First-principles data

[DFT (PBE)] AlInO₃ in Cm, uniaxial strain ∥ [001]: -1.5%: electron effective mass m* = 0.26 m_0
[GFN1-xTB (tight binding)] MoWS₂Se₂ in P-6m2, uniaxial strain ∥ [1-100]: +0.75%: electron effective mass m* = 0.58 m_0
[r2SCAN meta-GGA] PbGeP₂ in P3m1: electron effective mass m* = 0.32 m_0
[DFT (PBEsol)] ZrHfO₄ in Pc, 12 GPa (remark: doubtful): electron effective mass m* = 0.90 m_0
[DFT (PBE)] SnPbSSe, sheet, +0.75% biaxial strain in its plane: electron effective mass m* = 0.14 m_0
[LAK] AlInSc₂N₄ in Cmmm, uniaxial strain ∥ [100]: +2%: electron effective mass m* = 0.36 m_0
[RPBE] 2H-SiC in P63mc, +2.4% biaxial strain in the (10-10) plane (remark: doubtful): electron effective mass m* = 0.38 m_0; vs experiment: unstrained SiC (α, P63mc): electron mass 0.6 m_e (averaged effective mass)
[r2SCAN meta-GGA] CdI2, sheet: electron effective mass m* = 0.48 m_0
[GLLB-SC] HfTiO₄ in Cmmm, (001)-plane biaxial strain: -0.8%: electron effective mass m* = 1.23 m_0
[DFT-LDA] CaH2O2 in P-3m1: electron effective mass m* = 0.46 m_0
[optB88-vdW] Ga₂AlYN₄ in I-4, uniaxial strain ∥ [001]: -0.8%: electron effective mass m* = 0.25 m_0
[DFT-LDA] Pb₄MgSe₃Te₂ in Cm, strained +1.5% in shear between [100] and [010]: electron effective mass m* = 0.20 m_0
[GLLB-SC] AlNO₄ in P3₁21, strained +4.5% in shear between [0001] and [1-100]: electron effective mass m* = 0.66 m_0
[r2SCAN+rVV10] Sn₅MgO₆ in P4mm, (001)-plane biaxial strain: -0.75%: electron effective mass m* = 0.37 m_0
[DFT (PBEsol)] GaInN₂ in P3m1, uniaxial strain ∥ [1-100]: +0.75% (remark: doubtful: the gap is so narrow that the bands may be inverted): electron effective mass m* = 0.05 m_0
[DFT-LDA] HfGeO₄ in I-4m2: electron effective mass m* = 0.52 m_0